Simulation summary

Task: estimate the r2SCAN on r2SCAN+rVV10 geometries result for a surface Si atom (bonded to 3 Ge, and to W of the adsorbate; 0.1 Å below the adsorbate-free surface's top heavy atom) beside the adsorbed product of the step Si-H* + WF6 → Si-WF5* + HF on Si₀.₅Ge₀.₅(100)-2×1 with 1 ML of H (one on every dimer atom) (coverage = 0.82/nm2) (remark: one random arrangement of the alloy; the product may have lower forms; less sure, as electrons probably drifted into a level that the hole pulls down).
Answer: Bader atomic charge q(Si) in the core-hole final state, hole charge counted -0.54 e

Task: estimate the r2SCAN on r2SCAN+rVV10 geometries result for a surface Si atom (bonded to 3 N, and to C of the adsorbate; 0.2 Å below the adsorbate-free surface's top heavy atom) beside intact adsorbed AlEt3 on clean β-Si₃N₄(0001) slab (coverage = 0.67/nm2) (remark: the surface is metastable, as it has a lower form; at best metastable, as a reacted form is lower).
Answer: Q_Bader of Si (ground state) 2.99 e and Bader atomic charge q(Si) in the core-hole final state, hole charge counted 2.70 e

Q: What does DFT-r2SCAN give for Mg on Si's site next to a vacancy of C in 4H-SiC (P63mc) (4H polytype, charge -2, on the C site with 4 Si at 1.88 to 1.90 Å and the Si site with 4 C at 1.88 to 1.89 Å) (remark: the vacancy's electrons may be shared out unevenly)?
A: The atoms-in-molecules (AIM) charge of one silicon atom 2.2 Å from the defect's center is 1.88 e, the Si QTAIM charge (single atom, 2.3 Å from the defect centre, lower-valued of 2 site types there) is 1.56 e, the Bader charge on a single Si atom at 2.3 Å from the defect centre, the higher of 2 distinct values there is 1.87 e, the mean Bader charge on 3 C atoms at 2.6 Å from the defect centre is -2.74 e, the atoms-in-molecules (AIM) charge of one carbon atom 3.0 Å from the defect's center is -2.75 e and the mean Bader charge on 2 C atoms at 3.1 Å from the defect centre is -2.64 e.